Task: estimate the SevenNet-l3i5+D3(BJ) (machine-learned potential) result for Ba<sub>2</sub>ScO<sub>3</sub>F in #129.
Answer: VRH shear modulus G 41.45 GPa, modulus of elasticity (Hill average) 106.5 GPa, single-crystal elastic constant C11 148.4 GPa, single-crystal elastic constant C12 58.69 GPa, single-crystal elastic constant C13 53.14 GPa and single-crystal elastic constant C33 122.2 GPa